Within DFT-PBEsol, a 6-atom Bi cluster on Ti(0001) (lowest flat-lying form) (remark: the program warned about an electronic state; the slab's magnetism may be an artefact) is found to have a shortest Bi-Bi distance within the cluster of 3.35 Å, a shortest distance to a surface Ti atom of 2.83 Å, a net Hirshfeld spin moment on the cluster of 0.0 μB and an adhesion energy against the free cluster frozen in this shape (positive if bound) of 18.43 eV.
Bi_6 on clean monoclinic HfO₂(1̄11) (lowest flat-lying form) was studied in r2SCAN+rVV10 (remark: the flat form isn't level), where its shortest Bi-Bi distance within the cluster equals 2.85 Å, its shortest distance to a surface O atom equals 2.18 Å, its net Bader charge on the cluster equals 0.35 e, its net Hirshfeld spin moment on the cluster equals 0.0 μB and its adhesion energy against the free cluster frozen in this shape (positive if bound) equals 3.32 eV.
a 4-atom Bi cluster on Si(100)-(2×1):H with one H on each dimer atom (lowest heaped or upright form) was studied in r2SCAN+rVV10, where its shortest Bi-Bi distance within the cluster equals 2.98 Å, its shortest distance to a surface H atom equals 3.07 Å, its net Bader charge on the cluster equals 0.11 e, its net Hirshfeld spin moment on the cluster equals 0.0 μB and its adhesion energy against the free cluster frozen in this shape (positive if bound) equals 0.47 eV.
Within r2SCAN+rVV10, an adsorbed bismuth cluster of 6 atoms on single-layer MoS₂ (lowest heaped or upright form) is found to have a shortest Bi-Bi distance within the cluster of 3.01 Å, a shortest distance to a surface S atom of 3.60 Å, a net Bader charge on the cluster of 0.29 e, a net Hirshfeld spin moment on the cluster of 0.0 μB and an adhesion energy against the free cluster frozen in this shape (positive if bound) of 1.06 eV.
a cluster of 4 Bi atoms on Ru(0001) precovered with 0.25 ML of O at hcp sites in a (2×2) pattern (lowest flat-lying form) was studied in r2SCAN+rVV10 (remark: the slab's magnetism may be an artefact), where its shortest Bi-Bi distance within the cluster equals 3.19 Å, its shortest distance to a surface Ru atom equals 2.63 Å, its net Bader charge on the cluster equals 0.95 e, its net Hirshfeld spin moment on the cluster equals 0.0 μB and its adhesion energy against the free cluster frozen in this shape (positive if bound) equals 10.55 eV.
Within DFT-PBEsol, a 6-atom Bi cluster on bare cubic TaN(100), distorted (lowest heaped or upright form) (remark: a soft, vacancy-free slab, unlike the real crystal) is found to have a shortest Bi-Bi distance within the cluster of 3.01 Å, a shortest distance to a surface Ta atom of 2.94 Å, a net Bader charge on the cluster of -0.59 e, a net Hirshfeld spin moment on the cluster of 0.0 μB and an adhesion energy against the free cluster frozen in this shape (positive if bound) of 7.35 eV.
Within r2SCAN+rVV10, Bi 6-mer on monolayer hexagonal BN (lowest flat-lying form) (remark: the flat form may be barely stable, or a saddle) is found to have a shortest Bi-Bi distance within the cluster of 2.83 Å, a shortest distance to a surface N atom of 3.74 Å, a net Bader charge on the cluster of 0.12 e, a net Hirshfeld spin moment on the cluster of 1.8 μB and an adhesion energy against the free cluster frozen in this shape (positive if bound) of 0.96 eV.
Cu(111)-supported Bi4 cluster (lowest flat-lying form) was studied in r2SCAN+rVV10, where its shortest Bi-Bi distance within the cluster equals 3.11 Å, its shortest distance to a surface Cu atom equals 2.63 Å, its net Bader charge on the cluster equals 0.41 e, its net Hirshfeld spin moment on the cluster equals 0.0 μB and its adhesion energy against the free cluster frozen in this shape (positive if bound) equals 7.44 eV.
4-atom Bi cluster on the unpassivated (001) surface of β-Mo₂N-type tetragonal W₂N (lowest heaped or upright form) was studied in DFT-PBEsol (remark: the surface is metastable, as it has a lower form), where its shortest Bi-Bi distance within the cluster equals 2.75 Å, its shortest distance to a surface W atom equals 2.91 Å, its net Bader charge on the cluster equals -0.45 e, its net Hirshfeld spin moment on the cluster equals 0.0 μB and its adhesion energy against the free cluster frozen in this shape (positive if bound) equals 7.48 eV.
Within r2SCAN+rVV10, Ta(110)-supported Bi3 cluster (lowest flat-lying form) is found to have a shortest Bi-Bi distance within the cluster of 3.22 Å, a shortest distance to a surface Ta atom of 2.85 Å, a net Bader charge on the cluster of -1.16 e, a net Hirshfeld spin moment on the cluster of 0.0 μB and an adhesion energy against the free cluster frozen in this shape (positive if bound) of 10.04 eV.